DFT results

Ag2Sn2SiGeSe8 (C2); DFT-PBEsol; mean distance from Si to its 4 nearest neighbours 2.286 Å; mean distance from Ge to its 4 nearest neighbours 2.380 Å
ordered Bi2Sn0.5Si0.5O5 (Cm); DFT-r2SCAN; mean distance from Si to its 4 nearest neighbours 1.643 Å; mean distance from Sn to its 4 nearest neighbours 1.954 Å
ordered Ge0.8Sn0.1Si0.1 (Cm); DFT-r2SCAN; mean distance from Si to its 4 nearest neighbours 2.466 Å; mean distance from Sn to its 4 nearest neighbours 2.599 Å
SiGeS4 (P21); r2SCAN+D3(BJ); mean distance from Si to its 4 nearest neighbours 2.134 Å; mean distance from Ge to its 4 nearest neighbours 2.225 Å
ordered Cu2Sn0.5Si0.5SeTe2 (Cm); DFT-r2SCAN; mean distance from Si to its 4 nearest neighbours 2.455 Å; mean distance from Sn to its 4 nearest neighbours 2.724 Å
SnGePb3Si3 (Cm); DFT-r2SCAN; mean distance from Si to its 4 nearest neighbours 2.586 Å; mean distance from Pb to its 4 nearest neighbours 2.743 Å
ordered Ag2Si0.5Ge0.5Te3 (Cm); DFT-HSE06; mean distance from Si to its 4 nearest neighbours 2.539 Å; mean distance from Ge to its 4 nearest neighbours 2.618 Å
SnGeSi4C4 (Cm); DFT-r2SCAN; mean distance from Si to its 4 nearest neighbours 2.019 Å; mean distance from C to its 4 nearest neighbours 1.989 Å